With r2SCAN, we obtain for a RbTaS2(0001) slab (P63/mmc, #194) an E_surf of 0.35 J/m2. With r2SCAN, we obtain for Ta3B3N (Cmcm, #63) a D_calc of 13.81 g/cm^3, a decomposition energy (negative if stable) of 123 meV atom⁻¹, an atomisation energy per atom of 7.65 eV/atom and a Fermi-level density of states of 0.21 per eV per atom. With r²SCAN+rVV10, we obtain for a TlGeTe2(211) slab (I4/mcm, #140) an IP of 4.34 eV. With r2SCAN, we obtain for a Pd5Zn2In2(01-13) slab (P-3m1, #164) an E_surf of 1.06 J/m2. Calculations on gadolinium pyrosilicate (Gd2Si2O7) (P21/c, #14) with HSE06, on the structure from r²SCAN, of the electrons alone, at long wavelengths yield a birefringence Δn of 0.029 and a refr. index of 1.830. Calculations on CaNiCo2O6 (C2/m, #12) with r²SCAN+rVV10 yield a cell volume per atom of 10.9 A^3/atom. Calculations on GeSeS (Pmm2, #25) with HSE06 yield a computed smallest direct gap of 0.91 eV. Calculations on half-Heusler NbIrGe with HSE06 yield a HSE06 minimum same-k energy spacing from the lowest conduction band to the next near the conduction band minimum (up to 5 eV) of 1.12 eV. Calculations on CoBe8Ga (R3m, #160) with r2SCAN yield a bulk modulus B_0 of 142 GPa. With HSE06, we obtain for RaTe3 (P-421m) a computed smallest direct gap of 1.60 eV. With r2SCAN, we obtain for a TlAuGeTe3(021) slab (Cmcm, #63) (remark: perhaps lowered by a distortion) an E_surf of 0.22 J/m2. Calculations on the (10-10) surface of Ga2(CN2)3 (R-3c) with r2SCAN yield an E_surf of 0.48 J/m2.